formula  space group  case  theory  formation energy per atom [eV/atom]
Sr₄ZnO₅ (strontium zinc oxide)  Pca2₁, #29  -  DFT (r2SCAN)  -2.69
CoBTe3  R-3  -  r²SCAN+rVV10  -0.03
Ca2Mg2OF6  Fd-3m  -  DFT (r2SCAN)  -3.84
Pb₃TiO₄ (lead titanium oxide)  P2₁/m, #11  NSP calculation  r²SCAN+U+rVV10  -1.91
Ti₄O₃N₂  C2, #5  -  DFT (r2SCAN)  -2.61
Bi₂MoO₆ (bismuth molybdenum oxide)  Cmce, #64  -  DFT (r2SCAN)  -1.69
Cs₄Cu₅ZnHf₂F₂₄  C2/m, #12  -  r²SCAN+U  -2.86
Ti2GeO5  Pca21  -  r²SCAN+U  -2.79
La₂MgGeO₆  P2₁/c, #14  -  DFT (r2SCAN)  -3.13
SiSb₄  P3̄m1, #164  -  r²SCAN+rVV10  0.08
Zn2GaSbN4  P21/c  -  r²SCAN+rVV10  -0.17
ordered BaZr₀.₇₅Ti₀.₂₅B₂O₆  R3̄c, #167  -  r²SCAN+rVV10  -3.19
SrGaS₃ (strontium gallium sulfide)  P2₁/c, #14  -  DFT (r2SCAN)  -1.39
MgAuInSe₂ (magnesium gold indium selenide)  P3̄, #147  -  r²SCAN+rVV10  -0.79
TaVI6  P42/m  -  r²SCAN+U+rVV10  -0.56
ZnAl₂SnO₅ (zinc aluminum tin oxide)  P3̄, #147  -  r²SCAN+rVV10  -2.52
ZnSn2Sb2  C2  -  HSE06+D3  -0.03
Ca₂PdZrO₆ (calcium palladium zirconium oxide)  P2₁/m, #11  -  DFT (r2SCAN)  -2.59
Ir₂MoO₇ (iridium molybdenum oxide)  P2₁/c, #14  -  r²SCAN+rVV10  -1.40
MgCdGe2As2P2  C2  -  r²SCAN+rVV10  -0.25
ordered Hf₀.₁₂₅Ti₀.₈₇₅  P6̄m2, #187  -  DFT (r2SCAN)  0.03
TiMoSi2  P21  -  DFT (r2SCAN)  -0.47
CmSI  R3̄m, #166  -  r²SCAN+rVV10  -1.96
GeTaN₃  Pnma, #62  -  DFT (r2SCAN)  -0.69
HfVFe  Imma  -  r²SCAN+rVV10  -0.17
Hf₃MoAs₆ (hafnium molybdenum arsenide)  P3̄1m, #162  -  r²SCAN+rVV10  -0.57
PrCu₃ScTc₃O₁₂  R3̄, #148  -  r²SCAN+U+rVV10  -2.03
SrTi₂H₆ (strontium titanium hydride)  Cmcm, #63  -  DFT (r2SCAN)  -0.31
Y2MnBBi  Cmmm  -  r²SCAN+rVV10  -0.59
AgZn₂(PO₄)₂  P2₁/c, #14  -  DFT (r2SCAN)  -1.89
RbGdRuH6  F-43m  -  DFT (r2SCAN)  -0.39
TiNbNi2  Pm  -  DFT (r2SCAN)  -0.31